{"formula": "TiNbRuAl", "sg": "F-43m", "case": "at 7.5 GPa", "xc": "GGA-PBEsol", "electronic DOS in a window of about ±0.2 eV centered on the Fermi energy [states/eV per atom]": 1.193, "average vF [10⁵ m/s]": 2.631}
{"formula": "V3BiSb", "sg": "R-3m", "case": "+0.5% biaxial strain in the (0001) plane", "xc": "MS2", "electronic DOS in a window of about ±0.2 eV centered on the Fermi energy [states/eV per atom]": 0.979}
{"formula": "Mn5FeSn2", "sg": "Amm2", "case": "at 10 GPa", "xc": "AM05", "electronic DOS in a window of about ±0.2 eV centered on the Fermi energy [states/eV per atom]": 0.853, "DOS spin polarization near EF [%]": 36.71, "maximum site-projected spin moment [μ_B]": 1.637}
{"formula": "CoFe", "sg": "Cmmm", "case": "+0.5% uniaxial strain along [001]", "xc": "vdW-DF", "electronic DOS in a window of about ±0.2 eV centered on the Fermi energy [states/eV per atom]": 0.858, "average vF [10⁵ m/s]": 3.581, "DOS spin polarization near EF [%]": -66.21, "maximum site-projected spin moment [μ_B]": 2.565, "measured": "unstrained CoFe (Pm-3m): ordered moment = 2.9 μB (for Fe, ordered alloy, neutron diffraction and magnetometer)"}